DFT results

With PET-OMat-S (machine-learned potential), we obtain for tetragonal Sc$_{5}$PtAu$_{4}$ (P4/mmm, No. 123) an atomic volume of 19.4 Å^3/atom. Calculations on Al-site Cd (Cd$_{Al}$) (6-fold site) in monoclinic Y$_{3}$Ag$_{2}$Al$_{7}$ (C2/m, No. 12) (1 in 21) with GGA-PBEsol yield a ΔE$_{sub}$ of 0.53 eV. With r²SCAN, we obtain for the (110) facet of tetragonal TaRuAu (I4mm, No. 107) (11.7 Å film) a work function φ of 4.79 eV. With GGA-PBEsol, we obtain for Nb2WMo (Fm-3m) an E$_{f}$ of -0.09 eV/atom. Calculations on I-site Te (Te$_{I}$) (site 1 of 2) in orthorhombic NbBr$_{2}$I$_{2}$ (Immm, No. 71) (1 in 16) with HSE06+D3 yield a calculated largest energy gap near the Fermi level of 1.359 eV, a calculated gap between the highest occupied and lowest unoccupied levels of 1.359 eV, a net spin magnetic moment per cell of 1 μ_B and a highest spin moment of any atom of 0.439 μ_B. Calculations on a neutral Pt-on-Pd antisite (site 2 of 5) in PtPd12Bi3 (P4/mmm) (32-atom cell) with r²SCAN+SOC yield a DOS near E$_{F}$ (about ±0.4 eV) of 0.688 states/eV per atom. Calculations on Pd-site Mo (Mo$_{Pd}$) (site 1 of 2) in D022 TaPd$_{3}$ (I4/mmm, No. 139) (1 in 27) with r²SCAN yield a ΔE$_{sub}$ of 1.68 eV. Calculations on In2GaAl3Sb6 (Pm) with PBE0 yield a calculated largest energy gap near the Fermi level of 1.765 eV and a calculated gap between the highest occupied and lowest unoccupied levels of 1.765 eV.